Simulation summary

[r2SCAN-L] monoclinic TaMnCrS₆ (Cm) (remark: doubtful: it includes the strain energy of another functional's geometry): ΔE_mix vs. C2/m TaMn₂S₆ and C2/m TaCr₂S₆ = -33.32 meV atom⁻¹